Calculated properties

compound & space group & case & theory & remark & result \\
\hline
Sc$_2$InN$_3$ & P$\bar{3}$m1 & under 8 GPa pressure & r²SCAN & - & lowest zone-center optical phonon frequency (negative if imaginary) 136.3 cm⁻¹; Tr(κ$_L$)/3 at room temperature 19.78 W/(m K); lattice thermal conductivity perpendicular to the c axis at room temperature 22.00 W/(m K); κ$_{ph}$ ∥ c at room temperature 15.35 W/(m K); orientation-averaged phonon thermal conductivity at room temperature for isotopically pure material 19.81 W/(m K) \\
V$_3$SnN & Pm$\bar{3}$m & - & PET-OMAD-S (machine-learned potential) & - & longitudinal sound velocity v$_l$ (polycrystalline) 6.434 km/s; transverse sound velocity v$_t$ of the polycrystalline aggregate 3.360 km/s; elastic Debye temperature θ$_D$ 482.0 K \\
Ba$_3$Sr$_5$Ge$_{16}$ & Pm & - & HISS & doubtful: the cells may differ in a second way, such as a distortion that only some of them made, so their differences needn't come from the stated change & calculated direct band gap 1.060 eV \\
Pt$_3$Cd & P4/mmm & - & GGA-PBEsol & - & volume per atom 15.8 Å³ per atom \\
MgZnC$_2$N$_4$ & R$\bar{3}$m & m/n superlattice, m = 1, n = 1 & r²SCAN & - & density 3.288 g cm⁻³; mean NN distance 1.466 Å; lattice constant a 3.248 Å; length of lattice vector c 28.15 Å; mean bond length at the Mg site for 6-fold coordination 2.188 Å; mean bond length at the Zn site for 6-fold coordination 2.179 Å \\
Ti$_2$NbAl$_9$ & P$\bar{3}$m1 & - & PET-OMAD-S (machine-learned potential) & - & transverse sound velocity v$_t$ of the polycrystalline aggregate 3.826 km/s; elastic Debye temperature θ$_D$ 508.8 K \\
Al4NAs3 & Amm2 & - & GFN1-xTB (tight binding) & doubtful: it relaxed to a cell whose proportions differ from the given one's by over 8%; without LO-TO splitting & top zone-centre optical mode 469 cm⁻¹ \\
PtAl7 & P-1 & - & SCAN & - & density of states N(E) averaged over approximately E$_F$ ± 0.2 eV 0.317 states/eV per atom \\
Ag$_2$CdGeS$_4$ & I$\bar{4}$ & - & PET-MAD-S 1.6 (machine-learned potential) & - & Tr(κ$_L$)/3 at room temperature 0.585 W/(m K); lattice thermal conductivity perpendicular to the c axis at room temperature 0.597 W/(m K); κ$_{ph}$ ∥ c at room temperature 0.561 W/(m K); orientation-averaged phonon thermal conductivity at room temperature for isotopically pure material 0.588 W/(m K) \\
Zr$_2$S$_3$Se & Pm & - & LDA & doubtful: it includes the strain energy of another functional's geometry & ΔE$_f$ -1.58 eV atom⁻¹ \\
ZnGeTe$_2$ & P3m1 & - & LDA & - & calculated bandgap energy 0.88 eV \\
AgAu$_3$Br$_3$I & Cm & - & mBEEF & - & volume per atom 36.8 Å³ per atom \\
CoSn2 & I4/mcm & - & PET-OMat-S (machine-learned potential) & - & ΔE$_f$ -0.07 eV atom⁻¹ \\
ScAl$_5$N$_6$ & P$\bar{4}$m2 & - & GGA-PBEsol & - & volume per atom 11.1 Å³ per atom \\
Mo$_4$RuAlN$_2$ & P$\bar{6}$m2 & same cell size and shape as Ti$_4$RuAlN$_2$ & LDA & - & calculated bandgap energy 0.00 eV \\
RbKP$_2$F$_8$ & C2 & same cell size and shape as RbKAs$_2$F$_8$ & GGA-PBEsol & - & lowest zone-center optical phonon frequency (negative if imaginary) 30.79 cm⁻¹; average ε$_∞$ 2.078; orientationally averaged refractive index in the long-wavelength limit 1.442 \\